Simulation summary

r²SCAN gives ZrPtSi (10$\bar{1}$0) [P$\bar{6}$2m] (9.5 Å thick film) a surface energy of 2.11 J/m².